Experiment gives Hg3In2Te6 (phase not stated) a band gap of 0.78 eV (100 K). Calculations on Hg₃In₂Te₆ [C2, No. 5] with HSE06 yield a theoretical band gap of 1.00 eV.
Calculations on ZrSnO4 [I41/a] with r²SCAN+rVV10 yield a theoretical band gap of 3.97 eV.